{"compound": "monoclinic hafnium oxide", "system": "Nb-Sr pair (Nb_{Hf}–Sr_{Hf}), charge -2, spin 1/2, about C1 symmetry, nucleus: Hf with 7 O at 2.05 to 2.24 Å, 3.39 Å from the atom with the most spin", "method": "PBEsol on HSE06 geometries", "integrated spin magnetization in the atom's Voronoi volume [electrons]": 0.009}